Computed values

Crystal & Space group & System & Functional & Result \\
\hline
Ba3Ti2O7 & Fmm2, #42 & -2.25% uniaxial deformation along [010] & GGA-PBEsol & frequency of the lowest Γ-point optical mode (negative values denote imaginary frequencies) 78.18 cm^-1; average high-frequency dielectric constant 5.398; static refractive index n(0) averaged over directions 2.323 \\
SnSi3CGe3 & Pmm2, #25 & - & HSE & frequency of the lowest Γ-point optical mode (negative values denote imaginary frequencies) 98.81 cm^-1 \\
In2BaCl2Br2 & C2/m, #12 & - & r²SCAN+rVV10 & frequency of the lowest Γ-point optical mode (negative values denote imaginary frequencies) 19.99 cm^-1 \\
LuWO4 & P2/c, #13 & - & r²SCAN & frequency of the lowest Γ-point optical mode (negative values denote imaginary frequencies) 81.98 cm^-1 \\
Lu2In & P63/mmc, #194 & - & SevenNet-l3i5 (machine-learned potential) & frequency of the lowest Γ-point optical mode (negative values denote imaginary frequencies) 37.75 cm^-1 \\
MoSTe & Cm, #8 & - & r²SCAN+D3(BJ) & frequency of the lowest Γ-point optical mode (negative values denote imaginary frequencies) 81.64 cm^-1 \\
LiZrPtIn & F-43m, #216 & - & PET-OMat-S (machine-learned potential) & frequency of the lowest Γ-point optical mode (negative values denote imaginary frequencies) 140.6 cm^-1; lattice thermal conductivity (κ_xx + κ_yy + κ_zz)/3 at 300 K 7.673 W m⁻¹ K⁻¹; Tr(κ_L)/3 at 300 K with zero isotopic mass variance 7.840 W m⁻¹ K⁻¹ \\
L12 Mn3Pt & Pm-3m & -1.2% uniaxial strain along [110] & HSE & frequency of the lowest Γ-point optical mode (negative values denote imaginary frequencies) 114.3 cm^-1 \\